Simulation summary

Calculations on Bi substituting for As in NbSiAs (P4/nmm) (1 in 8) with GGA-PBE yield a mean density of states in a window of roughly ±0.4 eV centred on E_F of 0.257 states/eV per atom. With r²SCAN, we obtain for Hf2Zr3NbN6 (P2/m) a mean density of states in a window of roughly ±0.4 eV centred on E_F of 0.298 states/eV per atom. Calculations on the neutral O interstitial in β-diniobium nitride (calculated in a cell of 27 atoms) with vdW-DF-cx yield a mean density of states in a window of roughly ±0.4 eV centred on E_F of 0.480 states/eV per atom. Calculations on Ti2MoIrSi4 (titanium molybdenum iridium silicide) (Pm) with r²SCAN (remark: doubtful: the average over energy may be far from the value at the Fermi level itself, and can even change the other way) yield a mean density of states in a window of roughly ±0.4 eV centred on E_F of 0.535 states/eV per atom. Calculations on a neutral Sb vacancy defect (site 1 of 2) in ordered GaAs0.5Sb0.5 (R3m) (calculated in a cell of 32 atoms) with GGA-PBEsol yield a mean density of states in a window of roughly ±0.4 eV centred on E_F of 0.140 states/eV per atom. Calculations on C2Hf4N (F222) with revTPSS yield a mean density of states in a window of roughly ±0.4 eV centred on E_F of 0.389 states/eV per atom. With GGA-PBEsol, we obtain for the Ru-Rh-Ni-Al compound Ru2RhNiAl4 (Cmmm) a mean density of states in a window of roughly ±0.4 eV centred on E_F of 0.380 states/eV per atom. With GGA-PBE, we obtain for C54 titanium disilicide (at a (010) biaxial strain of -3%) a mean density of states in a window of roughly ±0.4 eV centred on E_F of 0.342 states/eV per atom. With GGA-PBE, we obtain for substitutional Hf in bcc lithium metal (sublattice concentration 1/54) a mean density of states in a window of roughly ±0.4 eV centred on E_F of 0.534 states/eV per atom. With r²SCAN, we obtain for the Ta-Zr-Cu compound TaZrCu (I4mm) a mean density of states in a window of roughly ±0.4 eV centred on E_F of 0.846 states/eV per atom. Calculations on a neutral Fe-on-Pt antisite (next to 4 Fe, 4 Pt and 4 Sc) in ScTaFe3Pt3 (P-4m2) (under -1% of biaxial strain in the (001) plane, 32-atom cell) with GGA-PBE yield a mean density of states in a window of roughly ±0.4 eV centred on E_F of 0.740 states/eV per atom, a spin polarisation in the vicinity of the Fermi level of -76.51 %, a total spin magnetic moment of the cell of 24.64 Bohr magnetons and a max. atomic spin moment m_s of 2.274 Bohr magnetons. With optB88-vdW, we obtain for a neutral Mo-on-Se antisite defect (site 1 of 7) in ordered NbMoS0.5Se3.5 (P3m1) (calculated in a cell of 36 atoms) a mean density of states in a window of roughly ±0.4 eV centred on E_F of 0.525 states/eV per atom. Calculations on a neutral W vacancy defect in NbS2Se2W (P3m1) (calculated in a cell of 24 atoms) with GFN1-xTB (tight binding) yield a mean density of states in a window of roughly ±0.4 eV centred on E_F of 0.817 states/eV per atom. Calculations on ordered PtGe0.5Si0.5 (Pmma) with DFT-LDA yield a mean density of states in a window of roughly ±0.4 eV centred on E_F of 0.206 states/eV per atom. Calculations on a Cl-for-O substitution (next to 1 Mn and 2 Ru) in RuMnO4 (ruthenium manganese oxide) (Cmmm) (x_Cl = 25%) with DFT-LDA (remark: doubtful) yield a mean density of states in a window of roughly ±0.4 eV centred on E_F of 0.546 states/eV per atom, a spin polarisation in the vicinity of the Fermi level of 4.87 %, a total spin magnetic moment of the cell of 1.848 Bohr magnetons and a max. atomic spin moment m_s of 2.264 Bohr magnetons. With GGA-PBE, we obtain for an O-for-N substitution (site 1 of 3) in CHf6N5 (P-3m1) (sublattice concentration 1/15) a mean density of states in a window of roughly ±0.4 eV centred on E_F of 0.269 states/eV per atom. Calculations on a B-for-C substitution (next to 4 Hf, 1 Nb and 1 Ta) in HfTaNbC3 (hafnium tantalum niobium carbide) (I4mm) (x_B = 6.67%) with revPBE yield a mean density of states in a window of roughly ±0.4 eV centred on E_F of 0.324 states/eV per atom. With GGA-PBEsol, we obtain for CdNiO2 (R-3m) (remark: doubtful) a mean density of states in a window of roughly ±0.4 eV centred on E_F of 0.186 states/eV per atom and a spin polarisation in the vicinity of the Fermi level of -14.78 %. With DFT-LDA, we obtain for MoS2Se2Ta (P-6m2) a mean density of states in a window of roughly ±0.4 eV centred on E_F of 0.373 states/eV per atom. Calculations on NbS4Sb (P-6m2) with rVV10 yield a mean density of states in a window of roughly ±0.4 eV centred on E_F of 0.595 states/eV per atom. With GGA-PBE, we obtain for a Pb-for-Li substitution in Li2CuP (lithium copper phosphide) (P63/mmc) (sublattice concentration 1/16) a mean density of states in a window of roughly ±0.4 eV centred on E_F of 0.117 states/eV per atom. Calculations on lautite (AsCuS) with r²SCAN+D3(BJ) yield a mean density of states in a window of roughly ±0.4 eV centred on E_F of 0.070 states/eV per atom. Calculations on Fe (Fm-3m) with DFT-LDA (remark: doubtful) yield a mean density of states in a window of roughly ±0.4 eV centred on E_F of 1.605 states/eV per atom. With GGA-PBEsol, we obtain for an Au-for-Cu substitution in Ni-Cu-Al compound NiCuAl2 (P4/mmm) (x_Au = 25%) (remark: doubtful: the average over energy may be far from the value at the Fermi level itself, and can even change the other way) a mean density of states in a window of roughly ±0.4 eV centred on E_F of 0.251 states/eV per atom.